Calculated properties

DFT-PBEsol run on lithium rhodium hydride Li4RhH4 in I4/m, (0 0 1) surface, 6.0 Å slab finished: surface energy = 0.7 J m⁻²
DFT-PBE run on GeBi2Te4, Cd dopant on a Bi site in a sheet, +1% in-plane biaxial strain, 1 in 8 substituted finished: max. atomic spin moment m_s = 0.111 Bohr magnetons
MACE-MPA-0+D3(BJ) (machine-learned potential) run on lead cadmium telluride PbCdTe2 in R3m (remark: doubtful: it relaxed to a cell whose proportions differ from the given one's by over 8%) finished: bulk modulus B = 23 GPa
DFT (r2SCAN) run on SnGeSi6O16 in Fmmm finished: hole effective mass m_h* harmonically averaged over directions = 1.354 mₑ
DFT-PBE run on Cr3S4-type FeTi2S4 in C2/m finished: ΔH_f = -1.1 eV per atom
HSE06@PBE run on wulfenite (PbMoO4) in I41/a, (001) surface, 12.0 Å film finished: calculated band gap = 3.8 eV
PBEsol+D3(BJ) run on InGaPAs in R3m, (11-20) surface, 12.4 Å film finished: calculated band gap = 1.0 eV
DFT (LDA) run on Li2TaSbO6 in R3, neutral Li vacancy (site 1 of 2), 40-atom cell finished: mean outward NN displacement Δr around the defect = 0.112 Å, maximum atomic displacement in the host lattice = 0.116 Å